Computed values

Task: estimate the r2SCAN+rVV10 result for C8H4O4Sn (C2).
Answer: exfoliation energy 10.7 meV Å⁻², layer exfoliation energy (ΔE_exf) 11 meV per atom and depth of the monolayer valence band maximum below the vacuum level 5.16 eV